First-principles data

Calculations on the gas-phase dissociative electron attachment e⁻ + AsH(iPr) → AsH⁻ + iPr with r2SCAN-D4//ωB97X-D3(BJ) (remark: not checked against measurements) yield a minimum energy thermochemically required for the reaction at 0 K of 1.06 eV. Calculations on dissociative electron ionisation of an isolated S(O)H molecule giving neutral SO, H⁺ and 2 outgoing electrons with B2GP-PLYP-D3(BJ)//ωB97X-D3(BJ) (remark: not checked against measurements) yield a minimum energy thermochemically required for the reaction at 0 K of 15.91 eV.